Substitutional lead on the tin site (Pb_Sn) in MgZr6Sn (P-6m2) (1 in 6) was studied in r²SCAN, where its near-Fermi-level density of states (DOS, window half-width ≈ 0.4 eV) equals 0.854 states/eV per atom.

Within r²SCAN, Ba2Ca2SbBiS (I4mm) (remark: doubtful) is found to have a hole effective mass (harmonic mean over directions) of 0.267 m₀.

Within r²SCAN, substitutional lithium on the chromium site (Li_Cr) (12-fold site) in Cr23C6 (Fm-3m) (1 in 23) is found to have a near-Fermi-level density of states (DOS, window half-width ≈ 0.4 eV) of 0.701 states/eV per atom.

Within PET-OMAD-S (machine-learned potential), CaRuP (P4/nmm) is found to have a C44 of 48.93 GPa, a Hill-averaged Poisson ratio of 0.211, a longitudinal sound speed in the polycrystalline material of 5.588 km s⁻¹, a polycrystalline shear wave velocity of 3.382 km s⁻¹ and an elastic Debye temperature θ_D of 424.0 K.